Formula	Case	Method	Remark	Electronic energy difference (triplet minus quintet) [eV]
gaseous Fe(acac)⁻	quintet, anion of: (acetylacetonato)iron	ωB97M-V//ωB97X-D3(BJ)	the triplet is spin-contaminated, so the true gap may differ much	0.18